First-principles data

Crystal	Space group	System	Theory	Result	experimental value
scandium nickel aluminum silicide Sc2NiAl4Si3	P-3m1	-	r2SCAN meta-GGA	density 3.17 g/cm³; cohesive energy 4.55 eV/atom; states at Fermi level 0.31 per eV per atom	-
zirconium copper silicide ZrCuSi	Pnma	-	r2SCAN meta-GGA	magnetic moment 0.00 μB per atom	-
K4PdP2Cl2	Ima2	-	r2SCAN+rVV10	density 2.52 g/cm³; cohesive energy 3.29 eV/atom	-
lutetium tellurate	P21212	-	r2SCAN+rVV10	calculated band gap 3.74 eV	-
MAX phase Zr2BSe	-	without spin polarization	GGA-PBE	density 6.43 g/cm³; cohesive energy 6.42 eV/atom; states at Fermi level 0.49 per eV per atom	-
AgAu	R-3m	-	r2SCAN meta-GGA	magnetic moment 0.00 μB per atom	-
Fe2TiSiB	Cmcm	-	r2SCAN meta-GGA	density 5.50 g/cm³; energy above competing phases 391 meV/atom; cohesive energy 5.20 eV/atom; states at Fermi level 0.50 per eV per atom	-
zirconium monochloride	R-3m	-	GGA-PBE	formation energy -1.33 eV per atom	formation enthalpy = -63 kcal/mol (single crystal, 298.15 K)
magnesium iridium boride Mg3Ir5B2	P4/mbm	-	GGA-PBE	density 13.01 g/cm³; energy above competing phases -20 meV/atom; cohesive energy 5.79 eV/atom; states at Fermi level 0.37 per eV per atom	-
ThPrSbTe	F-43m	without spin polarization	r2SCAN+rVV10	bulk modulus 78 GPa	-
bismuth rhodium telluride BiRhTe	P213	-	HSE06 hybrid DFT	calculated least direct gap 0.63 eV	-
Ni2O5P	I41/amd	-	r2SCAN meta-GGA	density 4.61 g/cm³; energy above competing phases -16 meV/atom; cohesive energy 5.07 eV/atom; states at Fermi level 0.09 per eV per atom	-
potassium nickel arsenide KNiAs	P4/nmm	-	r2SCAN meta-GGA	formation energy -0.38 eV per atom	-
barium manganese iron oxide Ba3Mn2Fe2O8	P1	-	a learned potential, which relaxed it where DFT didn't	volume, as a learned potential alone relaxes it 17.21 Å³ per atom; formation energy, as a learned potential alone relaxes it -2.290 eV per atom; energy above rivals, as a learned potential alone relaxes it 71 meV per atom	-
Ce2SeF4	R-3m	-	r2SCAN meta-GGA	formation energy -3.91 eV per atom	-
intermetallic Mn2CoNi	Pm-3m	-	r2SCAN meta-GGA	formation energy -0.24 eV per atom	-